Sr-Rh compound SrRh in Cmcm, (010)-oriented surface
functional: r2SCAN
surface energy: 0.49 J/m2

radium palladium silicide (RaPdSi) in P2_13, (410)-oriented surface
functional: r2SCAN
surface energy: 0.86 J/m2

Ti-Mo-Be compound Ti2MoBe in P4/mmm, (001)-oriented surface
functional: r2SCAN
surface energy: 2.10 J/m2

magnesium cadmium beryllium telluride (MgCd2BeTe4) in I-4, (110)-oriented surface
functional: PBEsol
remark: perhaps lowered by a distortion
surface energy: 0.60 J/m2

neodymium gallium nitride (NdGaN2) in I-42d, (102)-oriented surface
functional: r2SCAN
surface energy: 1.27 J/m2

V-Cu-Ga compound V2CuGa4 in P4/mbm, (100)-oriented surface
functional: r2SCAN
surface energy: 1.57 J/m2

lanthanum neodymium tungsten oxide (LaNdWO6) in I4_1cd, (112)-oriented surface
functional: r2SCAN
surface energy: 0.79 J/m2

Hf2SiN4(100) in Fd-3m
functional: r2SCAN
surface energy: 1.51 J/m2

Cs5Rb10Cu15SbO40As9(001) in Cm
functional: r2SCAN
remark: may be polar
surface energy: 0.49 J/m2

magnesium rhodium phosphide (MgRhP) in Pnma, (112)-oriented surface
functional: r2SCAN
surface energy: 1.00 J/m2

tin chloride (SnCl4) in P2_1/c, (110)-oriented surface
functional: r²SCAN+rVV10
surface energy: 0.10 J/m2

tetragonal FeBiO3(201)
functional: r²SCAN+U+rVV10
surface energy: 1.09 J/m2

strontium copper thorium sulfide (Sr2Cu2ThS5) in C2/m, (10-1)-oriented surface
functional: r2SCAN
surface energy: 0.38 J/m2

Ti-Fe-Ni-Al compound TiFeNi4Al2 in P4/mmm, (102)-oriented surface
functional: r2SCAN
surface energy: 2.26 J/m2

silver platinum oxide (AgPt2O4) in R-3m, (0001)-oriented surface
functional: r²SCAN+rVV10
surface energy: 0.26 J/m2

V5Mn4Fe2 in R-3m, (01-18) surface
functional: r2SCAN
surface energy: 2.48 J/m2